DFT results

crystal, space group, measured, functional, remark, theoretical energy band gap [eV]
SnGe3B12, Ima2, -, DFT-r2SCAN, -, 1.63
ZnAl2S4, I-4, ZnAl2S4 (layered hexagonal): band gap = 4.36 eV, DFT-r2SCAN, -, 3.67
LuMg2N2, P-3m1, -, r²SCAN+rVV10, -, 0.00
(NF4)(BF4), P-43m, -, DFT-HSE06, -, 7.09
Rb2BaSnTe4, I-42m, -, DFT-HSE06, -, 1.77
Bi3Ni2TaO9, P3c1, -, r²SCAN+U, -, 2.97
Ba8Be24O31, C2, -, DFT-r2SCAN, -, 2.20
Cs2Cd2Te3, P41212, -, DFT-HSE06, -, 1.50
KDyF4, P4/mmm, -, DFT-HSE06, 4f levels left out, 8.65
V4Mo3, R-3, -, DFT-r2SCAN, -, 0.00
NaInSb2, Pca2_1, -, DFT-HSE06, -, 1.25
Ra2ZrTiO6, Fm-3m, -, DD-r²SCANH with spin-orbit coupling, -, 4.26